{"compound": "ZrTa3Re4", "space_group": "Im-3m", "method": "r2SCAN", "net magnetization [Bohr magnetons per atom]": 0.00}
{"compound": "CdIn2GeN4", "space_group": "Pmn21, no. 31", "method": "r2SCAN", "net magnetization [Bohr magnetons per atom]": 0.00}